First-principles data

Formula  Symmetry  Case  Theory  Remark  (+1/0) CTL above the VBM [eV]  (+1/0) CTL below the CBM [eV]
CsSmC2O6  C2/c  Zr-for-Sm substitution  DD-RSH-CAM  4f levels left out  6.01  2.78